Calculated properties

* La₂FeCoCGe₂(010) surface (space group Cm), 6.0 Å film: GGA-PBEsol mean nearest-neighbour (NN) spacing 2.146 Å, slab thickness between the outermost nuclei 4.236 Å, minimum nearest-neighbour distance 1.706 Å
* Fe2Pt2PdNi2 (space group C2/m), (001) surface, 11.7 Å film: r²SCAN mean nearest-neighbour (NN) spacing 2.538 Å, slab thickness between the outermost nuclei 10.58 Å, minimum nearest-neighbour distance 2.491 Å
* VPd₂NiGe₂(100) surface (space group P2₁/m), 6.2 Å film: r²SCAN mean nearest-neighbour (NN) spacing 2.507 Å, slab thickness between the outermost nuclei 4.085 Å, minimum nearest-neighbour distance 2.404 Å
* Ti₂GeO₆(001) surface (space group P4₂/mnm), 8.8 Å film: HSE mean nearest-neighbour (NN) spacing 1.807 Å, slab thickness between the outermost nuclei 7.439 Å, minimum nearest-neighbour distance 1.792 Å
* Hf₃BSe₃(010) surface (space group P2₁/m), 8.9 Å film: r²SCAN mean nearest-neighbour (NN) spacing 2.416 Å, slab thickness between the outermost nuclei 10.87 Å, minimum nearest-neighbour distance 2.256 Å
* Os₂B₃(10-10) surface (space group P6₃/mmc), 5.1 Å film: r²SCAN mean nearest-neighbour (NN) spacing 1.995 Å, slab thickness between the outermost nuclei 3.229 Å, minimum nearest-neighbour distance 1.774 Å
* ZrIrP(100) surface (space group Pnma), 9.7 Å film: r²SCAN mean nearest-neighbour (NN) spacing 2.452 Å, slab thickness between the outermost nuclei 9.321 Å, minimum nearest-neighbour distance 2.289 Å
* Mg₆InBi₅(010) surface (space group P-1), 13.1 Å film: GGA-PBEsol mean nearest-neighbour (NN) spacing 3.008 Å, slab thickness between the outermost nuclei 11.56 Å, minimum nearest-neighbour distance 2.966 Å